Within ωB97X-D3(BJ), the activated complex through which WH(CH3)5 and AlH3 exchange ligands in the gas phase to form WH2(CH3)4 and AlH2(CH3) (reaction path with 2S+1 = 1) is found to have a W-C distance (breaking bond) of 2.27 Å, a W-C Mayer bond order (breaking bond) of 0.84, a Al-H distance (breaking bond) of 1.71 Å, a Al-H Mayer bond order (breaking bond) of 0.39, a W-H distance (forming bond) of 1.81 Å and a W-H Mayer bond order (forming bond) of 0.53.

Within RPBE//rev-vdW-DF2, the reaction Ni(CO)4* → Ni(CO)3* + CO* on Al/Ni-terminated NiAl(110) precovered with 4.3 CO per nm² (A = 0.94 nm²) (remark: the clean surface was searched harder than the layer; the clean surface's value is doubtful) is found to have an energy of the transition state less that on the clean surface, both relative to the gas of 0.81 eV.

Within PBE0-D3(BJ) on a saddle from the learned potential OrbMol-v2, the gas-phase ligand exchange Pt(CH3)2(cod) + AlH(CH3)2 → PtH(CH3)(cod) + Al(CH3)3 (cod: 1,5-cyclooctadiene) (remark: not checked against measurements; DFT didn't confirm this saddle) is found to have a transition-state electronic energy relative to the separated reactants (singlet path, step 2 of 2) of -81.1 kJ/mol.

A Pt atom occupying a Ga lattice site (PtGa) in monoclinic GaAl7N8 in #8 (ordered alloy) was studied in DD-RSH-CAM, where its emission width at 300 K (hole capture at charge -1) equals 0.53 eV.

A La atom occupying an Al lattice site (LaAl) in hexagonal Ti2AlN in #194 was studied in PBEsol on r²SCAN geometries (remark: not checked against measurements), where its solution energy (against bulk La and bulk Al) equals 2.74 eV.

Within LAK on r²SCAN geometries, an In atom (bonded to 6 O; 3.20 Å from the defect) at interstitial H (charge +1; as a hydroxyl; nearest metals Ga at 2.2 Å, In at 2.6 Å, In at 3.0 Å, Ga at 3.1 Å and In at 3.2 Å) in amorphous In-Ga-O with In:Ga = 3:1 (remark: such values missed their lab check, which had only other elements; a learned potential made the glass) is found to have a quadrupole coupling C_Q of ¹¹⁵In of 183 MHz.

an extra Ni atom in amorphous Hf2Si2O5N2 (mean over cells' lowest sites) was studied in PBEsol on r²SCAN geometries (remark: not checked against measurements; a learned potential made the glass), where its transition level above valence band (+2/0) equals 0.91 eV and its transition level above valence band (0/-1) equals 2.87 eV.

Within DFT-HSE06, O vacancy with added H near the amorphous La2O3/amorphous SiO2 interface (depth in a-La2O3 = 0.5 Å, relative to interface 1) (remark: one site in one model; the defect moves or rebonds away from this site; a lower state of another sort isn't counted; a lower structure may be missing; the passivant doesn't stay bonded at the defect; a nearby site is lower; includes a wider rearrangement of the stack; an unsure charge correction; not checked against measurements) is found to have a binding energy (positive if bound) relative to a free H atom (Fermi level at the VBM of amorphous La2O3) of 5.61 eV.